DFT results

DFT (PBEsol) predicts that Hf5SnC6 (P-62m) (remark: doubtful: the cell and its end members may not have kept one structure) has an energy relative to the composition-weighted average of SnC and HfC in their P63mc forms of 109.7 meV/atom.